DFT results

Task: estimate the r2SCAN on r2SCAN+rVV10 geometries result for one H2O molecule in vitreous SiO2 (at one cell's lowest site, centred 2.82 Å from the nearest atom of the undisturbed glass, closest contact H to O 2.39 Å) (remark: not checked against measurements; a learned potential made the glass).
Answer: ΔE_sol (free gas → dissolved state, negative if exothermic) -0.35 eV

Task: estimate the RPBE result for the Ni adatom on Al-terminated D513 Ni2Al3(10-11) (ideal cut, lowest-energy termination) (remark: not checked against measurements).
Answer: 300 °C effective formation energy referred to the bulk crystal at stoichiometry 0.74 eV

Q: What does HSE06 on r2SCAN geometries give for a Ga atom (bonded to 4 O at 1.85 to 1.87 Å) in amorphous GaZnO_x (Ga/Zn = 2/1) (defect-free, quenched sample 2) (remark: such values missed their lab check; a learned potential made the glass)?
A: The NQCC C_Q for Ga-71 is 13.2 MHz.

Q: What does PBEsol at r2SCAN's lattice give for a H_i-O_As pair in B3 AlAs (charge 0, Cs symmetry, local vibrational mode: the 3rd highest of 10 found about its light atoms, a bend or wag of H across its bonds to Al and Al) (remark: further local modes may be missing)?
A: The ω_harm (64-site cell, 1 k-point) is 563 cm-1.

Task: estimate the a collision-limit estimate on r2SCAN-D4//PBE0-D3(BJ) result for the gas-phase reaction PdCp2 → PdCp + Cp (remark: not checked against measurements; a ground state's spin is unsure; a structure keeps a stray imaginary mode).
Answer: common logarithm of an upper bound on the high-pressure-limit rate constant in s⁻¹ at 200 °C -9.7, common logarithm of an upper bound on the high-pressure-limit rate constant in s⁻¹ at 300 °C -4.5 and common logarithm of an upper bound on the high-pressure-limit rate constant in s⁻¹ at 400 °C -0.9

Q: What does ωB97X-D3(BJ) give for the gas-phase protolysis Ta((CH3)3CN)(N(CH3)2)3 + HCl → Ta((CH3)3CN)(N(CH3)2)2Cl + HN(CH3)2?
A: The internuclear separation of the reacting Ta–N bond in the first reactant is 2.00 angstrom, the Mayer bond order (MBO) of the reactive Ta–N bond in the first reactant is 1.06, the Hirshfeld charge q_Ta in reactant 1 is 0.67 e, the bond distance d(H–Cl) (reactant 2, reacting bond) is 1.28 angstrom and the MBO(H–Cl) for the reacting bond in the second reactant is 0.99.

Q: What does DD-PBE0 give for the N_O defect in a-In-Zn-O (In/Zn = 2/1) (at an O site originally bonded to Zn at 1.90 Å, In at 2.05 Å, In at 2.08 Å, Fermi level at the conduction band minimum, against ½N2 and ½O2) (remark: a learned potential made the glass; not checked against measurements, and a related check on crystals missed; one site in one model; includes a lasting rearrangement of the glass)?
A: The formation energy of the defect in the -1 charge state is 3.58 eV.

Q: What does TASK on r2SCAN geometries give for Si (Fd-3m) with Sb on 0.463% of the Si sites (2.3×10²⁰ cm⁻³) (periodic array of neutral dopants, at the undoped r2SCAN lattice, no spin-orbit coupling) (remark: the same calculation in HSE06 missed its lab check)?
A: The rigid-band conductivity effective mass of the pure host at the same free-electron density is 0.294 m₀ and the unscreened Drude plasma frequency of the pure host with equivalent rigid-band electron doping is 1.04 eV.

Q: What does r2SCAN meta-GGA give for Mg_Si in 4H-SiC (on the quasi-cubic site of Si, net spin 3 μB at charge +1 and 2 μB at charge 0) (remark: this method missed its lab check)?
A: The (+/0) CTL above the VBM is 0.03 eV and the (+/0) CTL below the CBM is 2.58 eV.

Q: What does B2GP-PLYP-D3(BJ)//ωB97X-D3(BJ) give for the gas-phase electron-impact dissociative ionization e + IrOBr → IrBr⁺ + O + 2e (remark: not checked against measurements)?
A: The thermochemical threshold at 0 K is 14.32 eV.

Q: What does DFT-LDA give for wurtzite AlN with Ca on 12.5% of the cation sites and Zr on 12.5% of the cation sites (stress-free, one quasi-random Al36Ca6Zr6N48 cell, single domain) (remark: not checked against measurements)?
A: The elastic stiffness C11 is 293 GPa, the elastic stiffness C12 is 144 GPa, the elastic stiffness C13 is 123 GPa, the elastic stiffness C33 is 224 GPa and the elastic stiffness C44 is 89 GPa.

Q: What does r2SCAN+rVV10 give for a shorted capacitor of wurtzite Al0.67Sc0.33N (0001) between Al(111) electrodes (8 cation planes thick, ordered alloy with zigzag chains of the rarer cation, fcc Al strained to fit the film, abrupt single-domain model, with 1/3 N removed for each outermost cation at its top interface, polarized away from the top interface, planes counted from the interface that the polarization points away from) (remark: not checked against measurements)?
A: The N(EF) in cation plane 7 is 0.0090 per eV per cation and the N(EF) in cation plane 8 is 0.064 per eV per cation.

Task: estimate the r2SCAN+rVV10 result for pseudomorphic Al/Ag(111) (1 monolayer).
Answer: WF 4.28 eV, min. distance, first deposited layer to substrate silver atoms 2.82 angstrom, q_Bader per atom (first layer) 0.30 e and top-layer spin magnetic moment per atom (Hirshfeld, absolute value) 0.00 Bohr magnetons

Q: What does transition-state theory on HSE06-D3(BJ)//r2SCAN+rVV10 give for the reaction N-H* + MoCl5 → N-MoCl4* + HCl at a full inhibitor layer of hexafluoroacetylacetone (enol) (bound by Hhfac + NH2* → C5HO2F6* + NH3; 1.7 per nm²) on amorphous Si3N4 with 4.3 NH2 and 4.3 NH per 100 Å² of surface (1.16 nm² cell, gas at 10 Pa) (remark: not checked against measurements; its edge-sharing tetrahedra may be unusually reactive; its electronic state is in doubt; one patch of a glass that a learned potential made; the slab has a lower form; with estimated vibrations)?
A: The log10 of the net turnover frequency in s⁻¹ at 250 °C, neglecting competing reactions is -7.2, the log10 of the net turnover frequency in s⁻¹ at 400 °C, neglecting competing reactions is -5.9 and the log10 of the net turnover frequency in s⁻¹ at 550 °C, neglecting competing reactions is -5.0.

Task: estimate the ωB97M(2)//PBE0-D3(BJ) result for the gas-phase reaction Ta(OEt)5 + H2S → Ta(OEt)4(SH) + EtOH (remark: not checked against measurements; the saddle lies below the separated products; the barrier from the reactants' complex may be much higher).
Answer: one-step activation enthalpy at 298 K relative to the separated reactants 12.0 kJ mol⁻¹

Task: estimate the HSE06 on r2SCAN+rVV10 geometries result for a WSe2/MoSe2/WSe2 van der Waals heterostructure with the stacking sequence AbA/BcB/AbA (sites lettered from the bottom, anions in capitals, strained to a common lattice) (remark: not checked against measurements).
Answer: calculated E_gap 1.61 eV

Task: estimate the r2SCAN meta-GGA result for P at the coincidence interface of Ru(0001) with β-Si3N4(0001) (one solute atom per 1.58 nm², matched at 25:3 surface cells, rotated by 30°, Si3N4 strained by 2.6% and 2.6%) (remark: this method missed its lab check; an idealized interface, with no sites tried inside the Si3N4; includes a transfer of charge that parted faces wouldn't have).
Answer: Rice-Wang embrittlement energy per solute atom, signed negative for embrittlers and positive for cohesion enhancers, solute ending up on the Si3N4 fracture surface 1.37 eV and W_sep(segregated) − W_sep(clean) per unit area, solute on the Si3N4 fracture surface 0.14 J m⁻²

Q: What does RPBE//rev-vdW-DF2 give for tetragonal Mo5Si3 (remark: not checked against measurements)?
A: The Gibbs free energy of formation at 200 °C (harmonic approximation) is -0.386 eV atom⁻¹, the Gibbs free energy of formation at 300 °C (harmonic approximation) is -0.386 eV atom⁻¹ and the Gibbs free energy of formation at 400 °C (harmonic approximation) is -0.386 eV atom⁻¹.

Q: What does rev-vdW-DF2 give for the reaction N2H4* → 2 NH2* on Rh(111)?
A: The length of the breaking N-N bond at the TS is 2.05 angstrom, the TS imaginary mode frequency with a frozen slab (absolute value) is 218 cm-1, the Q_ads^TS (Bader, net) is -0.09 e and the zero-point energy correction to the forward activation energy is -0.12 eV.

Q: What does ωB97X-D3(BJ) give for the gas-phase oxidative addition Rh(acac)(CO) + CH3OH → RhH(CH3O)(acac)(CO) (acac: acetylacetonate) (remark: a species has a lower, rearranged form)?
A: The Hirshfeld atomic charge q(Rh) in the product is 0.46 e.

Task: estimate the harmonic transition-state theory on r2SCAN+rVV10//rev-vdW-DF2 result for the reaction chain-C6* → CCCC* + C2* on Si-terminated IrSi(011) (axes b < a < c) (chain-C6: a chain of bare carbon atoms) (remark: the same calculation in rev-vdW-DF2 missed its lab check on barriers).
Answer: 200 °C forward rate constant, log10(k/s⁻¹) -4.5, 300 °C forward rate constant, log10(k/s⁻¹) -1.5, 400 °C forward rate constant, log10(k/s⁻¹) 0.6 and log10 kb (s⁻¹ per site, unit coverages) at 300 °C 1.5

Q: What does r2SCAN+SOC give for HfCuSi2 (P4/nmm) (r2SCAN structure)?
A: The average carrier speed at the Fermi level is 6.15 ×10⁵ m/s.

Q: What does a collision-limit estimate on r2SCAN-D4//PBE0-D3(BJ) give for the gas-phase reaction Mn(iPr-amd)2 → Mn(iPr-amd) + iPr-amd (iPr-amd: N,N'-diisopropylacetamidinato) (remark: not checked against measurements)?
A: The common logarithm of an upper bound on the high-pressure-limit rate constant in s⁻¹ at 200 °C is -20.7, the common logarithm of an upper bound on the high-pressure-limit rate constant in s⁻¹ at 300 °C is -13.4 and the common logarithm of an upper bound on the high-pressure-limit rate constant in s⁻¹ at 400 °C is -8.3.

Task: estimate the rev-vdW-DF2 result for CH3CH2C(O)CHCHCCHCH on Mo(110).
Answer: d_min(C–Mo), adsorbate C to surface Mo 2.15 angstrom, d_min(H–Mo), adsorbate H to surface Mo 2.01 angstrom, d_min(O–Mo), adsorbate O to surface Mo 2.14 angstrom, longest C-C bond length in the adsorbate 1.52 angstrom, length of the C–H bond in the adsorbed state 1.16 angstrom and length of the C–O bond in the adsorbed state 1.37 angstrom